First-principles data

Task: estimate the RPBE result for Mn diffusion along the Σ17 (410)[001] symmetric tilt grain boundary in fcc Cu (remark: the same calculation in r2SCAN missed its lab check; may depend on the cell's width).
Answer: manganese interstitial or interstitialcy migration barrier in the [001] direction 0.71 eV and manganese interstitial or interstitialcy migration barrier in the [1-40] direction 1.53 eV

Q: What does r2SCAN give for Mn diffusion along the (10-12)[1-210] symmetric tilt grain boundary in hcp Ru (remark: this method missed its lab check; may depend on the cell's width)?
A: The manganese interstitial or interstitialcy migration barrier in the [10-1-1] direction is 1.94 eV.